DFT results

At the r²SCAN level, Na2ThUN4 (P2/m) shows a mean Bader charge on sodium atoms of 0.84 e, a mean Bader charge on thorium atoms of 2.36 e, a mean Bader charge on uranium atoms of 2.46 e and a mean Bader charge on nitrogen atoms of -1.63 e.
According to r²SCAN+rVV10, CsAgSnBr6 (P312) has a mean Bader charge on cesium atoms of 0.88 e, a mean Bader charge on silver atoms of 0.54 e, a mean Bader charge on tin atoms of 1.81 e and a mean Bader charge on bromine atoms of -0.54 e.
At the r²SCAN level, HfZrRhZn (P4mm) shows a mean Bader charge on hafnium atoms of 1.43 e, a mean Bader charge on zirconium atoms of 1.35 e, a mean Bader charge on rhodium atoms of -1.72 e and a mean Bader charge on zinc atoms of -1.06 e.
According to r²SCAN, Sr2YZrO6 (P2_1/c) has a mean Bader charge on strontium atoms of 1.61 e, a mean Bader charge on yttrium atoms of 2.20 e, a mean Bader charge on zirconium atoms of 2.64 e and a mean Bader charge on oxygen atoms of -1.35 e.
At the r²SCAN level, K2HgCl2F2 (Pbam) shows a mean Bader charge on potassium atoms of 0.88 e, a mean Bader charge on mercury atoms of 1.06 e, a mean Bader charge on chlorine atoms of -0.60 e and a mean Bader charge on fluorine atoms of -0.81 e.
At the r²SCAN level, ScMo3 (Immm) shows a mean Bader charge on scandium atoms of 1.35 e and a mean Bader charge on molybdenum atoms of -0.45 e.
At the r²SCAN level, La2PdCu3P4 (P-4m2) shows a mean Bader charge on lanthanum atoms of 1.64 e, a mean Bader charge on palladium atoms of -0.36 e, a mean Bader charge on copper atoms of 0.15 e and a mean Bader charge on phosphorus atoms of -0.84 e.
According to r²SCAN, RbCl2F7 (P-1) has a mean Bader charge on rubidium atoms of 0.94 e, a mean Bader charge on chlorine atoms of 1.27 e and a mean Bader charge on fluorine atoms of -0.50 e.